DFT results

ordered YTiGe0.5Si0.5 in P4mm, neutral Ti_{Y} defect (next to 1 Ge, 4 Si and 4 Ti), 24-atom host supercell, chemical potentials taken from the elemental phases
functional: SevenNet-l3i5 (machine-learned potential)
E_form: 0.59 eV

Pt2InAs in Pmn21
functional: LDA
θ_D from elastic constants: 226.5 K

NaMo3Se3 in P63/m
functional: r²SCAN
remark: doubtful: it includes the strain energy of another functional's geometry
ΔH_f: -0.74 eV/atom

SiO2 in P6322
functional: r²SCAN
calculated widest DOS gap near the Fermi level E_F: 6.175 eV
calculated HOMO-LUMO gap: 6.175 eV
observed: SiO2 (amorphous): band gap = 8.9 eV (approximate)

ordered Sr0.2Ca0.8 in I4/m
functional: PBEsol
lattice parameter a: 8.723 Å
unit-cell edge length c: 5.609 Å
density: 1.929 g/cc
mean NN distance: 3.854 Å
average bond length from Sr to its 12 closest atoms: 3.933 Å

PtTe2 in P-3m1, (10-10) surface plane, film thickness 14.0 Å
functional: PBE
surface energy γ: 0.52 J/m2

Zr3MoC4 in R-3m, B substituting for C (next to 3 Mo and 3 Zr), 6.25% B
functional: TPSS
average DOS within approximately ±0.4 eV of the Fermi level: 0.265 states/eV per atom

norsethite BaMgC2O6 in R-3m, (11-20) surface plane, film thickness 10.1 Å
functional: PBEsol
valence band maximum below the vacuum level: 6.59 eV

ordered Zr0.5Ti0.5Si, (010)-oriented slab, thickness ≈ 14 Å, indices referred to the ordered cell
functional: PBEsol
average DOS within approximately ±0.2 eV of the Fermi level: 0.570 states/eV per atom

CoCuSi2 in Pmn21, (010) surface plane, film thickness 10.4 Å
functional: LDA
workfunction: 4.79 eV

Mg3SSeTe in Imm2, (100) surface plane, film thickness 4.3 Å
functional: HSE06
remark: doubtful: the cells may differ in a second way, such as a distortion that only some of them made, so their differences needn't come from the stated change
E_vac − E_CBM: 2.73 eV

In6Sb2AsP3 in P31m
functional: PBE+D3
remark: doubtful: it includes the strain energy of another functional's geometry
ΔH_f: -0.15 eV/atom